DFT results

Formula & Space group & System & Functional & Remark & Change in harmonic wavenumber upon deuteration at the defect's H site [1/cm] & Harmonic frequency ratio r = ω(H)/ω(D) for deuterium substitution of the defect's hydrogen \\
\hline
cubic boron arsenide & F-43m & H_i, charge 0, C3v symmetry, local vibrational mode: the 3rd highest of 4, mostly of atoms other than the defect's H, in a phonon gap & DFT (r2SCAN) & its lab check passed, but had no case like this; less sure, as it changed much with one k-point & -8.7 & 1.015 \\